DFT results

Task: estimate the r²SCAN+rVV10 result for TaSe3 [P2_1/m, No. 11] (at 600 K) (remark: metallic, and in good metals electrons carry most of the heat; the lattice part leaves out scattering by electrons, so may be too high).
Answer: a-axis κ_ph within one 100 nm crystallite 0.35 W/m·K, κ_L along b in a single 100 nm grain 3.3 W/m·K and lattice thermal conductivity along the c axis within a single 100 nm grain 0.66 W/m·K

Q: What does r²SCAN+rVV10 give for ordered InAs0.75P0.25 [Pmm2, No. 25] (at 300 K)?
A: The a-axis lattice thermal conductivity is 28 W/m·K, the b-axis lattice thermal conductivity is 28 W/m·K and the c-axis phonon thermal conductivity k_ph is 26 W/m·K.

Task: estimate the HSE06 + SOC result for K2NiAs2 [Cmcm, No. 63].
Answer: intrinsic Seebeck coefficient along the a axis at 900 K -889 uV/K, Seebeck coefficient S_b of the undoped material at 900 K -446 uV/K and intrinsic S_cc(900 K) 114 uV/K

Task: estimate the r2SCAN result for CuMnSnS4 [Imma, No. 74] (at 300 K) (remark: metallic, and in good metals electrons carry most of the heat; the lattice part leaves out scattering by electrons, so may be too high).
Answer: a-axis lattice thermal conductivity 4.9 W/m·K, b-axis lattice thermal conductivity 6.1 W/m·K and c-axis phonon thermal conductivity k_ph 5.0 W/m·K

Task: estimate the r²SCAN + SOC result for Sr2ZnSbP [Cmc2_1, No. 36] (remark: The undoped crystal's own electrons and holes change the coefficient by 10 μV/K or more up to 10¹⁸ per cm³ at 600 K and up to 10¹⁹ at 900 K, and the second set's often at heavier doping and lower temperature too. Those values hang on the gap, and on giving electrons and holes the same relaxation time. r2SCAN usually makes a gap too narrow. HSE06 gives these bands a gap of 0.62 eV).
Answer: intrinsic c-axis conductivity normalised by the relaxation time τ at 300 K 0.0015 ×10¹⁸ per Ω m s, intrinsic c-axis conductivity normalised by the relaxation time τ at 600 K 0.12 ×10¹⁸ per Ω m s and intrinsic c-axis conductivity normalised by the relaxation time τ at 900 K 0.60 ×10¹⁸ per Ω m s

Q: What does r²SCAN and r²SCAN+rVV10 give for Ba4SnAs4 [P4_2/nmc, No. 137]?
A: The static dielectric constant is 19.

Q: What does r²SCAN+rVV10 give for AgInP2Se6 [P-31c, No. 163]?
A: The vibrational free energy at 50 K is 31 meV per atom, the vibrational free energy at 100 K is 25 meV per atom, the vibrational free energy at 200 K is 1 meV per atom, the vibrational free energy at 298 K is -34 meV per atom, the vibrational free energy at 600 K is -182 meV per atom and the vibrational free energy at 1000 K is -437 meV per atom.

Task: estimate the r2SCAN result for YAgSeS [P2_1, No. 4].
Answer: 46 component of the elastic stiffness tensor in Voigt notation 0.1 GPa